1. non-crystalline (ZnO)₀.₆₀₅(In₂O₃)₀.₁₆₃(WO₃)₀.₂₃₃: r²SCAN with HSE06's shift (remark: a learned potential made the glass) calculated Tauc gap 3.25 eV, refractive index at 633 nm 2.073
2. non-crystalline Al₀.₄Si₀.₄Y₀.₂O₀.₆₈N₀.₆₈: r²SCAN with HSE06's shift (remark: a learned potential made the glass) calculated Tauc gap 4.60 eV, refractive index at 633 nm 1.944
3. non-crystalline (B₂O₃)₀.₃₂₆(SiO₂)₀.₄₈₅(K₂O)₀.₁₈₉: r²SCAN with HSE06's shift (remark: a learned potential made the glass) calculated Tauc gap 6.67 eV, refractive index at 633 nm 1.490
4. non-crystalline (Bi₂O₃)₀.₃₈₉(PbO)₀.₆₁₁: r²SCAN with HSE06's shift (remark: a learned potential made the glass) calculated Tauc gap 2.89 eV, refractive index at 633 nm 2.287
5. non-crystalline (SiO₂)₀.₇₄₂(B₂O₃)₀.₂₅₈: r²SCAN with HSE06's shift (remark: a learned potential made the glass) calculated Tauc gap 8.29 eV, refractive index at 633 nm 1.471
6. amorphous Si64B36 oxynitride with 25% N: r²SCAN with HSE06's shift (remark: a learned potential made the glass) calculated Tauc gap 5.61 eV, refractive index at 633 nm 1.594
7. non-crystalline Si₀.₉₅Al₀.₀₅O₁.₄₄N₀.₃₆: r²SCAN with HSE06's shift (remark: a learned potential made the glass) calculated Tauc gap 6.02 eV, refractive index at 633 nm 1.615
8. non-crystalline SiO₂–GeO₂ (54 mol% SiO₂, 46 mol% GeO₂): r²SCAN with HSE06's shift (remark: a learned potential made the glass) calculated Tauc gap 5.88 eV, refractive index at 633 nm 1.524
9. non-crystalline (HfO₂)₀.₆₂₈(TiO₂)₀.₃₀₉(Y₂O₃)₀.₀₆₄: r²SCAN with HSE06's shift (remark: a learned potential made the glass) calculated Tauc gap 4.32 eV, refractive index at 633 nm 2.174
10. non-crystalline (Al₂O₃)₀.₄₆₇(Y₂O₃)₀.₂(SiO₂)₀.₃₃₃: r²SCAN with HSE06's shift (remark: a learned potential made the glass) calculated Tauc gap 5.99 eV, refractive index at 633 nm 1.710
11. amorphous Si30Zn30Sn20W20 oxide: r²SCAN with HSE06's shift (remark: a learned potential made the glass) calculated Tauc gap 4.15 eV, refractive index at 633 nm 1.815